{"formula": "Sc3InC", "sg": "R-3m", "case": "P substituting for C, 1 in 7", "xc": "GGA-PBEsol", "substitution energy [eV]": -0.46}
{"formula": "Cs4HgP2", "sg": "#166", "case": "(11-20) surface, d_slab = 15.3 Å", "xc": "SevenNet-l3i5 (machine-learned potential)", "surface energy [J/m²]": 0.08}
{"formula": "YAl6", "sg": "#125", "case": "point defect Sr(Y), on 1 of 4 sublattice sites", "xc": "HISS", "density of states within about 0.4 eV of the Fermi level [states/eV per atom]": 0.216}
{"formula": "Ba3LaRu2O9", "sg": "P63/mmc", "case": "Rh substituting for Ru, 1 in 4", "xc": "HLE16", "remark": "doubtful: the moment doesn't fit the electron count, so bands are partly filled on this k-mesh", "net spin moment of the cell [μB]": 7.576, "largest spin moment on one atom [μB]": 1.939}
{"formula": "Sc8Te5S3Se2", "sg": "#1", "xc": "r2SCAN meta-GGA", "density of states within about 0.4 eV of the Fermi level [states/eV per atom]": 0.467, "energy of mixing from Sc4Te4Se and Sc4S4Se in the C2/m structure [meV/atom]": 47.04}
{"formula": "PbCdSn2Te4", "sg": "#12", "xc": "GGA-PBEsol", "shear modulus (Hill average) [GPa]": 20.15, "Young's modulus (Hill average) [GPa]": 52.99, "Poisson's ratio (Hill average)": 0.315, "longitudinal speed of sound in a polycrystal [km/s]": 3.208, "transverse speed of sound in a polycrystal [km/s]": 1.668, "elastic Debye temperature [K]": 177.7}
{"formula": "Fe4Co3", "sg": "#139", "case": "(001) surface, d_slab = 9.8 Å", "xc": "optPBE-vdW", "work function [eV]": 4.25}
{"formula": "HfAuAl", "sg": "#157", "case": "point defect Al(Hf)^0, 27 atoms per supercell", "xc": "HSE12s", "density of states within about 0.4 eV of the Fermi level [states/eV per atom]": 0.248}
{"formula": "SrAu2AgZn2", "sg": "P-3m1", "case": "(11-20) surface, 4.5 Å film", "xc": "r²SCAN+D4", "surface energy [J/m²]": 1.00}
{"formula": "HfRu2In", "sg": "#123", "case": "point defect In(Hf)^0, 32-site supercell, all Δμ = 0 relative to the elemental phases", "xc": "r²SCAN+D3(BJ)-ATM", "defect formation energy [eV]": 1.71}
{"formula": "W2TiVO8", "sg": "Imm2", "case": "(100) surface, 10.1 Å film", "xc": "HSE06 hybrid DFT", "net moment [μB per atom]": 0.03}
{"formula": "NbW3S7Se", "sg": "#156", "case": "point defect Sb(S) (site 6 of 7), on 1 of 21 sublattice sites", "xc": "r²SCAN+D3(BJ)", "lattice constant a [Å]": 3.237, "lattice constant c [Å]": 24.84, "mean distance from the doped site to its 3 nearest neighbours [Å]": 2.769, "change in volume per atom [%]": 1.248}